Simulation summary

| crystal | method | energy from the start [eV] |
|---|---|---|
| Si: the Si(001) surface with 2 Ge and 3 H added, structure fbc635 | PBEsol | -0.28 |